Calculated properties

Within PBEsol0, orthorhombic ordered Hf₀.₇₅Zr₀.₂₅O₂ in Amm2 (remark: doubtful: it includes the strain energy of another functional's geometry) is found to have an energy relative to the I-42m order of -0.082 meV/atom.
monoclinic CdIn₂Se₄ (cadmium indium selenide) in C2 was studied in HSEsol (remark: doubtful: it includes the strain energy of another functional's geometry), where its energy relative to the I-42m order equals -3.906 meV/atom.
Within RPBE, tetragonal Al₂BiLaO₆ in P4₂/mcm (remark: doubtful: it includes the strain energy of another functional's geometry) is found to have an energy relative to the I-42m order of 2.425 meV/atom.
Within SevenNet-0 (machine-learned potential), orthorhombic Zn₄Se₂TeS in Amm2 is found to have an energy relative to the I-42m order of 12.27 meV/atom.